reaction Ru(Me-amd)2(CO)* → Ru(Me-amd)(CO)* + Me-amd* on Ru(10-15), Me-amd: N,N'-dimethylacetamidinate | harmonic transition-state theory on r2SCAN+rVV10//rev-vdW-DF2 (remark: the same calculation in rev-vdW-DF2 missed its lab check on barriers; the barrier may be too low, as DFT didn't follow the whole path) | 200 °C forward rate constant, log10(k/s⁻¹): 12.4 | 300 °C forward rate constant, log10(k/s⁻¹): 12.5 | 400 °C forward rate constant, log10(k/s⁻¹): 12.5 | log10 of the reverse rate constant in s⁻¹ at 300 °C, per site at unit coverages: 4.7
glassy SiO2 of low density, reaction Si-O + H2O → Si-OH + H-O of one molecule with one Si-O bond, at one 1.63 Å bond picked as typical, with the attacked Si bonded to 4 O, and the leaving O to 2 Si at an angle of 127° to the bond | r2SCAN on r2SCAN+rVV10 geometries (remark: barely checked against measurements; the glass is a bond-switching model; probably about 0.2 eV too low, to judge by coupled cluster on molecules) | TS energy (relative to the isolated molecule and bare glass): 1.54 eV | activation energy relative to the molecule's lowest-energy state next to the bond: 1.86 eV
gas-phase dissociative electron attachment e⁻ + PtMe(cod) → Pt(cod) + CH3⁻, cod: 1,5-cyclooctadiene | ωB97M-V//ωB97X-D3(BJ) (remark: not checked against measurements) | thermochemical onset at 0 K: 2.69 eV
monoclinic HfO2 (P21/c), N on O's site next to N on O's site, charge -1, spin 1/2, on the O site with 4 Hf at a mean 2.20 Å and the O site with 4 Hf at a mean 2.20 Å, about Ci symmetry, nucleus: Hf with 6 O at 2.06 to 2.27 Å and 1 N at 2.23 Å, 2.23 Å from the atom with the most spin, mean of 2 alike | HSE06 (remark: this charge is never the stable one; the isotropic part lacks core polarization) | smallest-magnitude principal value of the ¹⁷⁷Hf hyperfine tensor: 16.2 MHz | principal component of A(¹⁷⁷Hf) with the second-largest magnitude: 16.3 MHz | ¹⁷⁷Hf A-tensor eigenvalue of largest magnitude: 26.4 MHz
W (Im-3m), Si on W's site next to a vacancy of W, in the lowest form on its migration path | r²SCAN (remark: the same calculation in PBEsol missed its lab check) | P_min, lowest principal value of the elastic dipole tensor P_ij (P > 0 for expansion): -18.4 eV | P_2, elastic dipole tensor eigenvalue with P_1 ≤ P_2 ≤ P_3 (positive for expansion): -16.3 eV | maximum eigenvalue of the elastic dipole tensor P_ij (positive = expansive): -16.3 eV
interstitial carbon impurity in an asymmetric Σ75 coincidence boundary of fcc rhodium, (3 -4 0)/(2 -11 10), 52.2°, site ranked 1 of 141 from the most stable by a learned potential, 0.92 solute atoms per nm² | r²SCAN (remark: not checked against measurements) | segregation energy relative to the most stable bulk Rh site (negative = bound): -0.80 eV
gaseous Zr(NMe2)2(OH)2, name: bis(dimethylamido)dihydroxozirconium | ωB97M-V//ωB97X-D3(BJ) (remark: not checked against measurements) | vertical ionization potential: 7.75 eV | adiabatic ionization potential: 7.05 eV
gas-phase CoBr(CO)2 fragmentation yielding CoBr(CO) and CO | ωB97M-V//ωB97X-D3(BJ) (remark: not checked against measurements) | bond dissociation energy at 0 K: 0.85 eV
InGaZnO4 quenched into the amorphous state at 3 K ps⁻¹, Zn atom (neighbours O at 1.91, 2.09 and 2.09 Å; H at 1.60 Å; nearest metal Ga at 2.82 Å; 1.6 Å from the defect) at an O vacancy holding one H (charge -1; as H on metal; the missing O was bonded to 2 In and 1 Zn; nearest metals In at 1.8 Å, In at 1.8 Å, Zn at 2.0 Å, Ga at 3.0 Å and Ga at 3.4 Å) | HSE06 ΔSCF on r2SCAN geometries (remark: not checked against measurements; a learned potential made the glass; metals trap two of the electrons, and in HSE06 such forms are almost never as stable as charge +1; without the cell's charged background, about 0.2 eV higher per unit of positive charge) | Zn 2p core-level shift (CLS) from the mean Zn binding energy in the pristine film: 0.22 eV
Pt5P2 (C2/c) | optB88-vdW//rev-vdW-DF2 (remark: not checked against measurements) | formation enthalpy at 298 K including harmonic vibrational contributions, with solid Pt and black phosphorus as reference states: -0.360 eV/atom
amorphous GaZnO_x (Ga/Zn = 1/2), O atom (bonded to 1 Ga and 3 Zn; 3.58 Å from the defect) at an O vacancy holding one H (charge +1; as H on metal; the missing O was bonded to 4 Zn; nearest metals Zn at 1.8 Å, Zn at 2.0 Å, Zn at 2.5 Å, Zn at 3.0 Å and Ga at 3.0 Å) | LAK on r2SCAN geometries (remark: such values missed their lab check; a learned potential made the glass) | NQCC C_Q for ¹⁷O: -2.91 MHz
Pt (Fm-3m), H trapped at a vacancy, H next to 3 Pt | r²SCAN (remark: run without spin, though r2SCAN would give the crystal moments) | net Bader charge of hydrogen: 0.02 e | H Bader volume: 3.3 Å3
isolated MgO(100) slab of 9 cation planes built from the B1 (Fm-3m) phase, bare | r2SCAN+rVV10 (remark: not checked against measurements) | effective coordination number in cation layer 1 from the surface, averaged over both faces: 5.0 | effective coordination number in cation layer 2 from the surface, averaged over both faces: 6.0 | effective coordination number in cation layer 3 from the surface, averaged over both faces: 6.0 | effective coordination number in cation layer 4 from the surface, averaged over both faces: 6.0 | effective coordination number in cation layer 5 from the surface, averaged over both faces: 6.0
amorphous Ga-Zn oxide (Ga:Zn = 1:1), Ga atom (neighbours O at 1.82, 1.83, 1.84 and 2.10 Å; nearest metal Ga at 2.83 Å; 2.32 Å from the defect) at an O vacancy (charge +1; the missing O was bonded to 3 Ga; nearest metals Ga at 1.9 Å, Ga at 2.3 Å, Zn at 2.8 Å, Ga at 3.0 Å and Zn at 3.4 Å) | LAK on r2SCAN geometries (remark: not checked against measurements; a learned potential made the glass; the isotropic part lacks core polarization; this form is never the stable one in HSE06) | isotropic component of the ⁶⁹Ga hyperfine coupling tensor: 48.1 MHz | smallest-magnitude principal value of the ⁶⁹Ga hyperfine tensor: 44.2 MHz | intermediate-magnitude principal value of the ⁶⁹Ga hyperfine tensor: 44.5 MHz | largest-magnitude principal value of the ⁶⁹Ga hyperfine tensor: 55.7 MHz
gaseous TeH(vinyl), name: hydrido(vinyl)tellurium | B2GP-PLYP-D3(BJ)//ωB97X-D3(BJ) (remark: not checked against measurements) | vertical ionization potential: 8.27 eV | adiabatic ionization potential: 8.13 eV
CH3NCH2/TaSi2(10-12) (Si-terminated) | r2SCAN+rVV10//rev-vdW-DF2 (remark: the same calculation in rev-vdW-DF2 missed its lab check on binding energies) | adsorption Gibbs free energy ΔG_ads(T, p) at T = 200 °C and p = 10 Pa, harmonic approximation: -0.67 eV | adsorption Gibbs free energy ΔG_ads(T, p) at T = 300 °C and p = 10 Pa, harmonic approximation: -0.39 eV | adsorption Gibbs free energy ΔG_ads(T, p) at T = 400 °C and p = 10 Pa, harmonic approximation: -0.11 eV
WF5 + HF abstraction channel of the gas-phase H + WF6 reaction | transition-state theory with Eckart tunneling on ωB97M-V//ωB97X-D3(BJ) (remark: not checked against measurements; strong spin-orbit coupling is left out) | log₁₀[k_∞(100 °C)/(cm³ molec⁻¹ s⁻¹)]: -17.7 | log₁₀[k_∞(200 °C)/(cm³ molec⁻¹ s⁻¹)]: -16.4 | log₁₀[k_∞(300 °C)/(cm³ molec⁻¹ s⁻¹)]: -15.3 | log₁₀[k_∞(400 °C)/(cm³ molec⁻¹ s⁻¹)]: -14.5
O vacancy in the vicinity of the a-In3GaZn2O8/a-HfO2 interface, 0.1 Å into the amorphous HfO2 from interface 2, at a site bonded to 2 Hf + 1 Zn | HSE06 (remark: one site in one model; one charge is only metastable; a nearby site is lower; a lower state of another sort isn't counted; a lower structure may be missing; this method missed its lab check; includes rebonding) | 1D configuration coordinate offset ΔQ, charge states +2/0: 23.0 amu^½ Å
a Si dangling bond (backed by one Ge, one O and one Si) near the interface of HfO2/SiO2 on Si0.75Ge0.25(001) strained to Si, 0.6 Å into the Si0.75Ge0.25 from interface 1, the upper (001) face of Si0.75Ge0.25 against SiO2, total charge 0, reaction: Si-H + NH3 → Si-NH2 + H2 | RPBE (remark: one path at one site in one model; an end point may not be fully relaxed; the products have a lower arrangement; not checked against measurements) | energy of the final state with respect to the neutral passivated site alone and a free NH3 molecule: 1.55 eV
polar orthorhombic (Pca21) Hf0.5Zr0.5O2, (011) film at 0% biaxial strain, one quasi-random Hf16Zr16O64 cell, single domain, axis 1 the long one and 3 along the polarization as counted from fluorite | r2SCAN+rVV10 (remark: not checked against measurements) | elastic constant C44: 93 GPa | elastic constant C55: 95 GPa | elastic constant C66: 135 GPa
second transition state in the aqueous cleavage of the Ge-O bond of Ge(OH)2F-OSiH3 (a cluster model of SiGe's oxide) by HF, 3 further explicit waters, etchant at 1 mol/L, associative path; at this point: Ge-O forms and H transfer | ωB97M-V/SMD//B3LYP-D4 | Ge-O Wiberg bond order (bond to the leaving group): 0.70 | IAO partial charge of the central Ge: 1.82 e | IAO partial charge of the leaving oxygen atom: -0.99 e | WBI(Ge–O, forming): 0.05
electron-induced heterolytic cleavage TaH2Cl3 → TaH2Cl2⁺ + Cl⁻ in the gas phase | r2SCAN-D4//ωB97X-D3(BJ) (remark: not checked against measurements) | thermochemical onset at 0 K: 8.41 eV
the reaction SiN(CH3)2* + H* → HN(CH3)2* + Si* on Si-terminated IrSi(011) (axes b < a < c) | optB88-vdW//rev-vdW-DF2 (remark: not checked against measurements) | reaction energy at infinite separation of the adsorbed species: -0.08 eV
FeCl2(CO)3⁻ + CO channel of dissociative attachment to FeCl2(CO)4 in the gas phase | r2SCAN-D4//ωB97X-D3(BJ) (remark: not checked against measurements) | thermochemical onset at 0 K: -2.20 eV